Computed values

We ran HSE06 hybrid DFT on RbKMnCl6 (No. 149) and found that its calculated band gap E_g is 2.33 eV.

We ran GW (G0W0@r2SCAN) on Bi4GeSe7 (No. 164) and found that its calculated band gap E_g is 0.89 eV.

We ran HSE06 hybrid DFT on C8H9NO5S (No. 2) and found that its calculated band gap E_g is 3.59 eV.

We ran r2SCAN+rVV10 on Tl3Tb2BiSe6 (No. 12) (remark: 4f levels left out) and found that its calculated band gap E_g is 0.91 eV.

We ran HSE06 hybrid DFT on GdNiBr (P-3m1) and found that its calculated band gap E_g is 0.00 eV.

When Pd5Ag (No. 65) is calculated with r2SCAN meta-GGA, the calculated band gap E_g is 0.00 eV.

When K2TlInBr6 (No. 146) is calculated with HSE06 hybrid DFT, the calculated band gap E_g is 2.98 eV.

When ScIn2NpO8 (Cmmm) is calculated with HSE06 hybrid DFT, the calculated band gap E_g is 2.24 eV.

We ran r2SCAN+rVV10 on (NH4)2ReBr6 (Fm-3m) and found that its calculated band gap E_g is 1.54 eV.

When BaMgSn (P63/mmc) is calculated with HSE06 hybrid DFT, the calculated band gap E_g is 0.13 eV.

When K2NaSbF6 (No. 14) is calculated with HSE06 hybrid DFT, the calculated band gap E_g is 5.43 eV.

We ran HSE06 hybrid DFT on Na3BiO(OH)4·2H2O (No. 2) and found that its calculated band gap E_g is 5.41 eV.

We ran r2SCAN meta-GGA on Cu3Ga4 (No. 12) and found that its calculated band gap E_g is 0.00 eV.

When C12H12AgN3O5 (P-1) is calculated with HSE06 hybrid DFT, the calculated band gap E_g is 3.43 eV.

When Hg4Te2SeS (No. 121) is calculated with HSE06 hybrid DFT, the calculated band gap E_g is 0.00 eV.

We ran HSE06 hybrid DFT on RbPbSmBr6 (No. 163) (remark: 4f levels left out) and found that its calculated band gap E_g is 5.00 eV.

When Rb3VTe2S2 (No. 42) is calculated with r2SCAN+rVV10, the calculated band gap E_g is 1.15 eV.

We ran HSE06 hybrid DFT on K4H3Cl (Cmmm) and found that its calculated band gap E_g is 4.75 eV.

We ran r2SCAN+rVV10 on PaSeCl2 (No. 11) and found that its calculated band gap E_g is 0.80 eV.

When Li2MnCrSe4 (No. 10) is calculated with HSE06 hybrid DFT, the calculated band gap E_g is 0.00 eV.

When YIrSn (No. 62) is calculated with r2SCAN meta-GGA, the calculated band gap E_g is 0.00 eV.

We ran HSE06 hybrid DFT on C9H13NO2S (No. 4) and found that its calculated band gap E_g is 5.03 eV.

When NaZnPO4 (No. 14) is calculated with HSE06 hybrid DFT, the calculated band gap E_g is 5.87 eV.

When Al2O3 (No. 6) is calculated with HSE06 hybrid DFT, the calculated band gap E_g is 6.27 eV. In the lab, Al2O3 (phase not stated) shows a band gap of 8.85 eV (perpendicular orientation).